Computed values

Calculations on triclinic BeGa3AsTe4 in P1, triclinic with r2SCAN yield a magnetic moment of 0.00 μB per atom. Calculations on cubic LiMnF3 in Pm-3m, cubic with r²SCAN+U yield a magnetic moment of 0.00 μB per atom. Calculations on Zn2Ni3SbO8 in R-3m with r2SCAN yield a heat of formation of -1.44 eV/atom. Calculations on monoclinic RbInSe2 in C2/c, monoclinic with HSE06 yield a calculated smallest direct gap of 2.61 eV. Calculations on tetragonal USiO5 in P4/n, tetragonal with r2SCAN yield an average volume per atom of 13.8 Å³/atom. Calculations on cubic SrHfF6 in Fm-3m, cubic with HSE06 yield a calculated band gap of 9.28 eV. Calculations on tetragonal CdAlBO4 in I-4, tetragonal with r2SCAN yield a magnetic moment of 0.00 μB per atom. With r²SCAN+U, we obtain for MgMn2Cl6 in P42/mnm a magnetic moment of 0.00 μB per atom.